Task: estimate the DFT (PBEsol) result for a (100) thin film of Ti2In5 (around 10 angstroms thick, outermost indium swapped out for cadmium) (remark: doubtful).
Answer: density of states within about 0.2 eV of the Fermi level 0.961 states/eV per atom

Task: estimate the r2SCAN meta-GGA result for Sn substituting for Bi in Na2Li2CaBi2 (R-3m) (1 in 8).
Answer: calculated widest gap near the Fermi level 0.870 eV and calculated gap between filled and empty levels 0.000 eV

Q: What does DFT (PBEsol) give for monoclinic Hf2Se3(0 1 0) (C2/c, No. 15) (t_film = 11.1 Å)?
A: The surface energy is 0.7 J/m2.

Q: What does HISS give for ZrMn2B2 (I4/mmm)?
A: The density of states within about 0.2 eV of the Fermi level is 0.324 states/eV per atom, the spin polarisation near the Fermi level is 30.34 % and the largest spin moment on one atom is 3.599 μB.